First-principles data

crystal	symmetry	functional	remark	mixing enthalpy with respect to Pm Sb₂SSeTe and Pm Bi₂SSeTe [meV per atom]
Bi₃SbS₂Se₂Te₂	Pm	PBEsol+D3	doubtful: it includes the strain energy of another functional's geometry	-1.539